First-principles data

Compound & Space group & Method & Refractive index at 589 nm (at 34° from b) & Refractive index at 589 nm (at 29° from c) & Refractive index at 589 nm (at 61° from c) \\
\hline
triclinic Fe$_9$P$_8$O$_{32}$ & P-1 & r2SCAN+U shifted to the HSE06 gap & 1.72 & 1.91 & 1.94 \\